Simulation summary

Formula  Space group  Method  Result
tetragonal YScIn2N4  P4/mmm, #123  r²SCAN  volume 12.9 Å³/atom
tetragonal ordered Sn0.5Si0.5S2  I-4, #82  r²SCAN  formation energy -0.62 eV/atom